At the DFT-PBEsol level, Co (P6_3/mmc, No. 194) (under (11-20)[0001] shear, all other stress components relaxed) (remark: this method missed its lab check; in PBEsol an instability sets in before the peak) shows an ideal shear strength (first maximum of the true stress) of 11.7 GPa and a theoretical strength as a fraction of the shear modulus (τth/μ) of 0.104.
According to RPBE, AuAl2 (Fm-3m) (fluorite-type structure, in shear on (111) along [11-2], other stresses relaxed) (remark: the same calculation in r2SCAN missed its lab check; in r2SCAN an instability sets in before the peak) has an ideal shear strength (first maximum of the true stress) of 7.29 GPa.
At the DFT-PBEsol level, Hf (P6_3/mmc, No. 194) (under (10-10)[-12-10] shear, all other stress components relaxed) (remark: the same calculation in r2SCAN missed its lab check) shows an ideal shear strength (first maximum of the true stress) of 4.03 GPa.
According to DFT-r2SCAN, AlAs (F-43m, No. 216) ((111)[11-2] shear with a fixed superimposed hydrostatic pressure of 4 GPa, other stresses relaxed to their hydrostatic values, stress and strain in excess of the hydrostatic preload) (remark: not checked against measurements) has an ideal shear strength (first maximum of the true stress) of 5.85 GPa and an engineering shear strain at peak shear stress of 38.5 %.
According to HSE06 on r²SCAN geometries, ZnO (P63mc) (wurtzite structure, under a constant hydrostatic tension of 2 GPa, in shear on (0001) along [1-100], other stresses relaxed, stress and strain counted from the hydrostatic state) (remark: not checked against measurements) has an estimated ideal shear strength (ISS) at the peak strain from r2SCAN of 9.87 GPa.
According to HSE06 on r²SCAN geometries, an ordered substitutional alloy with C occupying 1/8 of the Al sites in AlN (P6_3mc, No. 186) (wz-Al7CN8, charge-neutral, SG Cm, shear loading on (10-10) along [-12-10], remaining stresses relaxed) (remark: not checked against measurements; the cell distorts with no load, and only one orientation of that was followed; earlier instabilities weren't tested) has an estimated ideal shear strength (ISS) at the peak strain from r2SCAN of 13.7 GPa.
According to DFT-PBEsol, Ru2Al3 (I4/mmm, No. 139) (Os2Al3-type, (010)[100] shear, other stress components relaxed) (remark: the same calculation in r2SCAN missed its lab check; in r2SCAN an instability sets in before the peak) has an ideal shear strength (first maximum of the true stress) of 26.8 GPa.